α-cristobalite SiO2(101) with 4.9 single silanols per nm², band of the Si-O stretch of OH bonded to Si (the lower in wavenumber of 2 such; one mode per cell) at the reacting site after the step Zn-O-H* + Hf(NMe2)4 → Zn-O-Hf(NMe2)3* + HNMe2 (earlier: ZnMe2 binds at O-H and loses Me as CH4, then H2O replaces the grafted group's Me with OH, releasing CH4), 1.6 nm² cell | r²SCAN+rVV10 (remark: not checked against measurements; the product may have lower forms) | IIR per cell (E ⊥ surface) 58 km/mol